interstitial hydrogen in an m-HfO2(001) stack contacted on both sides by TaN(001) electrodes, interface 1, 8.6 Å between the defect and the outermost electrode plane, in m-phase HfO2, 7.5·10¹³ cm⁻²
functional: r²SCAN
remark: one site in one model; another charge is nearly as low
Bader charge transfer from defect to electrode, in electrons gained by the electrode: 0.04
Bader charge of the H atom: -0.59 e
nearest-neighbor distance of the H atom, to Hf: 2.04 Å

interstitial O in a stack of a-Al2O3 between W(110) electrodes, O-enriched by 6.2 per nm², 1.3 Å from the terminating plane of the electrode at interface 2, density per area 8.8×10¹³ cm⁻²
functional: PBEsol
remark: one site in one model
Bader charge transfer from defect to electrode, in electrons gained by the electrode: -1.04
Bader charge of the O atom: -1.31 e

interstitial H in a stack of amorphous Al2O3 between TiN(001) electrodes with 5.2 extra O per nm², 2.5 Å from the terminating plane of the electrode at interface 1, density per area 8.6×10¹³ cm⁻²
functional: HSE06
remark: one site in one model
Bader charge transfer from defect to electrode, in electrons gained by the electrode: 0.34
Bader charge of the H atom: 0.63 e

interstitial-type C defect in an electrode/dielectric/electrode stack of Ru(0001) and amorphous HfO2, 1.0 Å from the terminating plane of the electrode at interface 1, density per area 10.5×10¹³ cm⁻²
functional: r²SCAN
remark: one site in one model
Bader charge transfer from defect to electrode, in electrons gained by the electrode: -0.70
nearest-neighbor distance of the C atom, to Ru: 1.9 Å
Bader charge of the C atom: -0.83 e

Al-for-Zr substitution in a metal-insulator-metal structure of orthorhombic Hf0.5Zr0.5O2 with TiN(111) contacts, 2.8 Å from the outermost electrode plane at interface 1, site bonded to 6 O, 6.3×10¹³ cm⁻²
functional: LAK
remark: one site in one model
Bader charge transfer from defect to electrode, in electrons gained by the electrode: -0.28
Bader charge of the Al atom: 1.51 e

V_O defect in the TiN(001)–a-ZrO2–TiN(001) sandwich, site coordinated to 1 Ti and 3 Zr, 2.3 Å from the electrode's surface plane at interface 2, 8.6×10¹³ cm⁻²
functional: HSE06
remark: one site in one model; the defect moves or rebonds away from this site
Bader charge transfer from defect to electrode, in electrons gained by the electrode: 1.71

interstitial O in a stack of a-SiO2 between Ru(0001) electrodes, O-enriched by 1.1 per nm², 1.2 Å from the terminating plane of the electrode at interface 1, density per area 10.5×10¹³ cm⁻²
functional: r²SCAN
remark: one site in one model; only metastable here
Bader charge transfer from defect to electrode, in electrons gained by the electrode: -0.90
Bader charge of the O atom: -0.91 e
nearest-neighbor distance of the O atom, to Ru: 1.98 Å

C replacing O in the Pt(111)/m-HfO2(010)/Pt(111) MIM stack, site coordinated to 2 Hf and 1 Pt, 1.3 Å from the electrode's surface plane at interface 1, 9.4×10¹³ cm⁻²
functional: PBEsol
remark: one site in one model; the defect moves or rebonds away from this site
Bader charge transfer from defect to electrode, in electrons gained by the electrode: 0.22
Bader charge of the C atom: -0.67 e

an O vacancy in a stack of amorphous Al2O3 between Mo(110) electrodes, 8.9 Å from the electrode's outer plane at interface 1, in the amorphous Al2O3, at a site bonded to 3 Al, 8.9×10¹³ per cm²
functional: LAK
remark: one site in one model; unstable Bader basins
Bader charge transfer from defect to electrode, in electrons gained by the electrode: -0.05

platinum-electrode stack, Pt(111)/a-Al2O3/Pt(111), with one oxygen vacancy, in amorphous Al2O3, 3.2 Å from the outermost electrode layer at interface 1, site with 3 Al nearest neighbours, areal density 9.9×10¹³ cm⁻²
functional: PBEsol
remark: one site in one model; the defect moves or rebonds away from this site
Bader charge transfer from defect to electrode, in electrons gained by the electrode: 1.17

interstitial oxygen in a monoclinic HfO2(010) stack between W(110) electrodes, 1.6 Å from the terminating plane of the electrode at interface 2, density per area 9.4×10¹³ cm⁻²
functional: PBEsol
remark: one site in one model
Bader charge transfer from defect to electrode, in electrons gained by the electrode: -0.86
Bader charge of the O atom: -1.26 e

C substituting for O in amorphous Al2O3 sandwiched between Ru(0001) electrodes, site coordinated to 2 Al and 1 Ru, 1.3 Å from the electrode's surface plane at interface 1, 10.5×10¹³ cm⁻²
functional: LAK
remark: one site in one model; the defect moves or rebonds away from this site
Bader charge transfer from defect to electrode, in electrons gained by the electrode: 0.37
Bader charge of the C atom: -1.17 e